crystal & space group & theory & remark & result \\
\hline
SnCdCs$_{2}$O$_{4}$ & I$\bar{4}$, no. 82 & r2SCAN & - & volume 21.2 Å³ per atom \\
aluminum monotelluride & P6$_{3}$/mmc, no. 194 & r2SCAN+rVV10 & - & density 4.09 g/cm³; energy above competing phases 2 meV/atom; cohesive energy 3.56 eV/atom \\
Ca3Mg2Cu2As4 & P-3m1 & r2SCAN & - & net moment 0.00 μB per atom \\
SnIr$_{4}$Sb$_{3}$ & Pmm2, no. 25 & r2SCAN & - & shear modulus 71 GPa; Young's modulus 187 GPa \\
(11$\bar{2}$1) MoWO$_{6}$ surface & P3, no. 143 & r2SCAN+U & may be polar & surface energy 0.82 J/m² \\
WSnNaRb$_{4}$O$_{3}$F$_{9}$ & R3m, no. 160 & HSE06 & - & theoretical band gap 5.07 eV \\
NiWP & P$\bar{6}$2m, no. 189 & LDA & - & shear modulus 103 GPa; Young's modulus 276 GPa \\
AlTlS$_{2}$ & I$\bar{4}$2d, no. 122 & r2SCAN & - & net moment 0.00 μB per atom \\